DFT results

We ran r²SCAN on Zr4CuSb7 in P4bm, No. 100 and found that its g(EF) is 0.42 per eV per atom.
We ran r²SCAN on Rb2SrNpO4 in P2/m, No. 10 and found that its nearest-neighbour bond length d(Np–O) is 2.19 Å, its nearest-neighbour bond length d(Sr–O) is 2.52 Å and its nearest-neighbour bond length d(Rb–O) is 2.87 Å.
We ran r²SCAN+rVV10 on Rb2Pa2S5 in Cmce, No. 64 and found that its hole effective mass along the c axis is 3.1 mₑ and its b-axis hole mass mh,b is 3.1 mₑ.
We ran HSE06 on LiAgBaF6 in P312, No. 149 and found that its calculated band gap Eg is 2.98 eV.